{"compound": "NaPb2InCl6", "space_group": "R3", "method": "HSE", "calculated bandgap [eV]": 3.42}
{"compound": "WFe4Ir", "space_group": "F-43m", "method": "r²SCAN", "ε2 at 3 eV excluding the intraband (Drude) term": 20, "ε2 at 5 eV excluding the intraband (Drude) term": 15}